DFT results

At the r2SCAN ΔSCF on r2SCAN+rVV10 geometries level, a surface Si atom (bonded to 4 N, and to O of the adsorbate; 1.6 Å below the adsorbate-free surface's top heavy atom) beside intact adsorbed MeOH on amorphous Si3N4 with 4.3 F and 4.3 NH per nm² (coverage 0.86 per nm²) (remark: its lab check passed, but had no case like this; one small patch, and a learned potential made the glass; the surface is metastable, as it has a lower form) shows an EB(Si 2p3/2) (adsorbate-free surface E_vac = 0, calibrated to one experimental line) of 107.14 eV, a ΔEB(Si 2p3/2) relative to the substrate line of 0.12 eV, a Si 2p3/2 BE shift from the substrate line (initial-state part only) of 0.07 eV and a relaxation contribution to the Si 2p3/2 chemical shift with respect to the substrate peak of 0.05 eV.
According to r2SCAN ΔSCF on r2SCAN+rVV10 geometries, a surface Si atom (bonded to H and 3 Si, and to B of the adsorbate; level with the adsorbate-free surface's top heavy atom) beside intact adsorbed BH3 on Si(111), with one H on each top Si atom (coverage 0.87 per nm²) (remark: its lab check passed, but had no case like this) has an EB(Si 2p3/2) (adsorbate-free surface E_vac = 0, calibrated to one experimental line) of 104.91 eV, a ΔEB(Si 2p3/2) relative to the substrate line of 0.91 eV, a Si 2p3/2 BE shift from the substrate line (initial-state part only) of 0.72 eV and a relaxation contribution to the Si 2p3/2 chemical shift with respect to the substrate peak of 0.19 eV.
At the HSE06 ΔSCF on r2SCAN+rVV10 geometries level, a surface Si atom (bonded to O and 2 Si, and to F of the adsorbate; 1.6 Å below the adsorbate-free surface's top heavy atom) beside reacted MoF6 (split into F5Mo (on Ge) and F (on Si)) on dimerized (100) face of Si0.5Ge0.5, each dimer carrying OH on its silicon atom and H on its germanium atom, with the OH groups zigzagging from side to side along the row (adsorbed at an areal density of 0.82/nm²) (remark: its lab check passed, but had no case like this; one random arrangement of the alloy; other products may be lower) shows an EB(Si 2p3/2) (adsorbate-free surface E_vac = 0, calibrated to one experimental line) of 105.72 eV and a ΔEB(Si 2p3/2) relative to the substrate line of 1.98 eV.
According to RPBE ΔSCF on r2SCAN+rVV10 geometries, a Si atom (in C8H23N2Si; bonded to 2 H and 2 N, and to 2 Ru of the surface) of reacted SiH2(NEt2)2 (turned into C8H23N2Si (with H from the slab, on Ru)) on Ru(0001), with a full layer of H in fcc hollows (coverage 0.63 per nm²) (remark: its lab check passed, but had no case like this; other products may be lower) has a Si 2p3/2 core-level binding energy relative to EF (calibrated against one experimental peak) of 101.08 eV.